RPBE//r2SCAN+rVV10 predicts that the etch step (*O)3Ti(OH) + HF(g) → (*O)3TiF + H2O(g) (HF replacing OH; Ti in place of the reacting Si atom) on α-cristobalite SiO2(101) with 4.9 single silanols per nm² (1.63 nm² cell) (remark: not checked against measurements) has an energy of reaction for infinitely separated reactants and products of -0.58 eV, a reaction energy before product desorption (relative to isolated reactants) of -0.94 eV and an E$_{des}$ of the gaseous product of 0.36 eV.